* magnesium tin arsenide MgSnAs$_{2}$ (R3m), neutral As vacancy defect (Vac$_\text{As}$) (next to 3 Mg and 1 Sn), 28-atom simulation cell, with respect to the elemental phases: DFT-PBE formation energy 1.03 eV
* HfC (hafnium carbide) (I4/mmm), N-on-C substitution (N$_\text{C}$), -0.8% biaxial strain in the (001) plane, 1/16 doping: DFT-PBE N(E) within ~0.4 eV of E$_{F}$ 0.143 states/eV per atom